DFT results

crystal; space group; system; method; remark; result
Al replacing Zr in the TiN(001)/m-ZrO₂(010)/TiN(001) MIM stack; -; 2.4 Å from the terminating plane of the electrode at interface 1, local bonding 1 N + 6 O, density per area 9.2×10¹³ cm⁻²; PBEsol; one site in one model; "Bader electrons gained by the electrode from the defect -0.27; charge state of the Al atom by Bader charge partitioning 2.54 e"
RuAl; Pm-3m; free-standing 2.95 nm thick (110) film, 14 atomic layers, with 7.9 N atoms/nm² adsorbed in an ordered layer on the top face; RPBE on rescaled r2SCAN geometries; functionals differ widely on its moments; maximum magnetic moment per atomic site 0.00 μB
bare Pt(111); -; "reaction HfCl4 → HfCl3* + Cl* at a full inhibitor layer of 3-hexyne (bound by hexyne → C6H9* + ½ H2; 3.0 per nm²), less one molecule per cell,, 1.67 nm² cell, gas at 10 Pa"; transition-state theory on rev-vdW-DF2//r2SCAN+rVV10; "not checked against measurements; the product can fall back, so it assumes a further step that takes 1 s; with estimated vibrations"; "log10 of the net rate per site in s⁻¹ at 150 °C, ignoring competing reactions -4.7; log10 of the net rate per site in s⁻¹ at 250 °C, ignoring competing reactions -6.1; log10 of the net rate per site in s⁻¹ at 350 °C, ignoring competing reactions -7.1"
an O vacancy with 2 Y in place of 2 Hf beside it near the interface of amorphous HfO2 on amorphous InGaZnO4; -; 0.0 Å into the amorphous HfO2 from interface 1; HSE06; "one site in one model; one charge is only metastable; a nearby site is lower; a lower state of another sort isn't counted; includes a wider rearrangement of the stack; this method missed its lab check"; "Fermi level above the amorphous InGaZnO₄ VBM at which charge states 0 and -1 have equal formation energy 4.64 eV; Fermi level above the amorphous InGaZnO₄ VBM at which charge states 0 and -2 have equal formation energy 3.59 eV"
amorphous In-Ga-Zn oxide (In:Ga:Zn = 3:1:2); -; "O atom (bonded to 2 Ga and 2 Zn; 3.05 Å from the defect) at an O vacancy holding one H (charge -1; as H on metal; the missing O was bonded to 2 In and 1 Ga; nearest metals In at 2.0 Å, In at 2.3 Å, Ga at 2.4 Å, Ga at 3.0 Å and Zn at 3.5 Å)"; LAK on r2SCAN geometries; "such values missed their lab check; a learned potential made the glass; metals trap two of the electrons, and in HSE06 such forms are almost never as stable as charge +1"; C_Q(¹⁷O) -2.30 MHz
Ir(111)-(2×2) with 0.25 ML of O in fcc sites; -; "surface O atom (bonded to C of the adsorbate; 1.9 Å above the adsorbate-free surface's top heavy atom) beside reacted CF (split into CO (with O from the slab, on Ir) and F (on Ir)), areal coverage of 0.98 per square nanometer"; r2SCAN ΔSCF on r2SCAN+rVV10 geometries; "its lab check passed, but had no case like this; other products may be lower"; O 1s binding energy (referenced to the Fermi level, calibrated to one measured line) 532.00 eV
the gas-phase dissociation Ta(NEt2)⁻ → Ta + NEt2⁻; -; -; ωB97M-V//ωB97X-D3(BJ); "not checked against measurements; an atom's spin-orbit lowering may be too small"; ΔE of dissociation at 0 K 2.87 eV
β-Si₃N₄; -; complex of a B-on-Si substitution and an O-on-N substitution, most stable configuration of each charge state; HSE06; "the pair may not be bound; its two charges lie on unlike sites or axes; not checked against measurements"; "(0/-2) charge transition level above the VBM at -1.5% hydrostatic volume change 5.066 eV; (0/-2) charge transition level above the VBM at +1.5% hydrostatic volume change 5.080 eV; ε(0/-2) − E_VBM at -2% biaxial (001) strain 4.792 eV; ε(0/-2) − E_VBM at +2% biaxial (001) strain 5.339 eV; (0/-2) charge transition level above the VBM at -1% strain under uniaxial stress along [100], most favorable defect orientation 5.052 eV; (0/-2) charge transition level above the VBM at +1% strain under uniaxial stress along [100], most favorable defect orientation 5.130 eV"
amorphous In-Ga-Zn oxide (In:Ga:Zn = 1:4:1); -; "O vacancy holding two H (charge +1; as H2; the missing O was bonded to 1 In and 2 Ga; nearest metals Ga at 2.1 Å, In at 2.5 Å, Ga at 2.6 Å, Ga at 2.9 Å and Ga at 3.4 Å)"; HSE06; "not checked against measurements; a learned potential made the glass"; energy relative to the average of the states with one more and one fewer electron (positive means this form is never stable) 1.54 eV
amorphous HfO₂ slab with a coverage of 6.7 OH nm⁻², holding the Ru(dmbd)(CO)₂ fragment left when Ru(dmbd)(CO)₃ loses CO; -; reaction Ru(dmbd)(CO)2* + H2 → RuH(CO)2(dmbd·H)* (and then RuC8H12O2 leaves to the gas), 1.19 nm² supercell; optB88-vdW//r2SCAN+rVV10; "not checked against measurements; one patch of a glass that a learned potential made; the precursor's own reaction is doubtful; the saddle may be that of another motion"; "Ea from the adsorbed state 0.78 eV; saddle-point energy relative to the isolated reactants 0.68 eV"
(110) face of rutile TiO₂ without adsorbates; -; etch step SOCl2(g) → Cl (on 1 Ti) + SOCl (on 1 O and 1 Ti) (SOCl2 breaking its S-Cl bond), 1.15 nm² surface cell; r2SCAN+rVV10; sensitive to the slab's thickness; "transition-state Bader charge of the reacting Ti atom 2.34 e; transition-state Bader charge of the reacting O atom -1.05 e; transition-state Bader charge of the reacting S atom 1.82 e; transition-state Bader charge of the reacting Cl atom -0.46 e"
Al_i in amorphous MgSiO₃; -; charge: 0, configurational average over supercells; r2SCAN; a learned potential made the glass; "Al Bader charge, transition-state configuration of migration 1.31 e; M_tot (migration transition state) 1 μB; distance from Al to its nearest atom at the transition state of migration 1.85 Å; distortion energy of the amorphous matrix at the saddle point for migration 5.99 eV"
gas-phase dissociative electron attachment e⁻ + SiI(OMe)2 → Si(OMe)2 + I⁻; -; -; CCSD(T)//ωB97X-D3(BJ); not checked against measurements; 0 K thermochemical threshold energy -1.73 eV
hydroxylated α-Al₂O₃(0001) surface with 15.3 bridging OH groups per nm²; -; band of the O-H stretch of OH bonded to two Al (one mode per cell) at the reacting site before the step O-H* + O-MoF5* → (O)2MoF4* + HF (earlier: MoF6 binds at O-H and loses F as HF), cell area 1.4 nm²; rev-vdW-DF2; not checked against measurements; infrared intensity I⊥ (per cell, field perpendicular to the surface plane) 12 km/mol
AlN(101̄0) slab with each top Al terminated by a single NH₂ and each top N by a single H; -; "Hf atom (in C9H24HfN3; bonded to 3 N, and to 2 N of the surface) of the adsorbed product of the step N-H* + Hf(NEtMe)4 → N-Hf(NEtMe)3* + HNEtMe, areal coverage of 1.08 per square nanometer"; PBEsol ΔSCF on r2SCAN+rVV10 geometries; "not checked against measurements; the product may have lower forms; less sure for a transition metal in a compound"; chemical shift of the Hf 4f7/2 binding energy relative to hafnium bonded to 4 nitrogen atoms in gaseous tetrakis(ethylmethylamido)hafnium -1.14 eV
otherwise H-terminated Si(001)-2×1; -; band of the symmetric B-H stretch of BH2 bonded to two Si (one mode per cell) at the reacting site after the step B2H6(g) → BH3* + BH3(g) (at the two atoms of one dimer (bare Si and bare Si)), cell area 2.4 nm²; PBEsol; "not checked against measurements; the product may have lower forms"; infrared intensity I⊥ (per cell, field perpendicular to the surface plane) 14 km/mol
gas-phase protolysis Ni(CH2CHCH2)Cp + HI → NiCpI + CH3CHCH2; -; -; ωB97X-D3(BJ); -; "molar activation entropy from infinitely separated reactants along the singlet reaction path at 1 bar and 298 K -144.5 J/(mol K); ZPE contribution to ΔH‡ relative to the separated reactants on the singlet surface 3.3 kJ mol⁻¹"
the gas-phase dissociative ionization e⁻ + GaF → Ga⁺ + F + 2 e⁻; -; -; r2SCAN-D4//ωB97X-D3(BJ); not checked against measurements; 0 K thermochemical threshold energy 12.15 eV
ScRhSi₂; Pnma; structure optimized with r2SCAN, axes chosen so that c > a > b; LAK + Boltzmann transport with a constant mean free path; not checked against measurements; "orbital magnetoresistance with the field perpendicular to the current (three-axis average, field × mean free path = 100 T nm) 3.1 %; orbital magnetoresistance with the field perpendicular to the current (three-axis average, field × mean free path = 1000 T nm) 74 %; orbital LMR at B × MFP = 100 T nm (mean of three axes) 1.3 %; orbital LMR at B × MFP = 1000 T nm (mean of three axes) 22 %"
an N dangling bond (backed by two Al and one Ga) near the interface of Si3N4 on the polar faces of Al0.25Ga0.75N; -; 0.8 Å into the Al0.25Ga0.75N from interface 2, the N face, (000-1), of Al0.25Ga0.75N against Si3N4, total charge 0, reaction: N-H + H′2 → N-H′ + HH′; r2SCAN+rVV10; "one path at one site in one model; an end point may not be fully relaxed; more than one step, with one saddle converged; not checked against measurements"; Ea (forward) 0.84 eV
the second transition state in the aqueous cleavage of the Ge-S bond of Ge(OH)3-SGeH3 (a cluster model of sulfur-passivated germanium) by water; -; "3 further explicit waters, in pure water, associative path; at this point: Ge-S breaks"; B3LYP-D4/C-PCM; -; "Ge(central)–S(leaving) bond length 3.137 Å; magnitude of the imaginary wavenumber 51 cm⁻¹"
free-standing (101) slab of monoclinic (P21/c) Hf₀.₅Zr₀.₅O₂ with 7 cation layers; -; bare, with alternating planes of hafnium and zirconium; r2SCAN+rVV10; not checked against measurements; "average nearest-neighbour bond length in cation plane 1 counted inwards from the surface (mean of upper and lower faces) 2.029 Å; average nearest-neighbour bond length in cation plane 2 counted inwards from the surface (mean of upper and lower faces) 2.114 Å; average nearest-neighbour bond length in cation plane 3 counted inwards from the surface (mean of upper and lower faces) 2.131 Å; average nearest-neighbour bond length in cation plane 4 counted inwards from the surface (mean of upper and lower faces) 2.132 Å"
gas-phase ion-pair formation e⁻ + n-C3F7I → CF2ICF2⁻ (as loosely held pieces) + CF3⁺ + e⁻; -; parent molecule: heptafluoro-1-iodopropane; PBE0-D3(BJ)//ωB97X-D3(BJ); not checked against measurements; 0 K thermochemical threshold energy 9.68 eV
dissociative electron attachment to gas-phase VO₂F yielding O⁻ and VOF; -; -; B2GP-PLYP-D3(BJ)//ωB97X-D3(BJ); not checked against measurements; 0 K thermochemical threshold energy 4.82 eV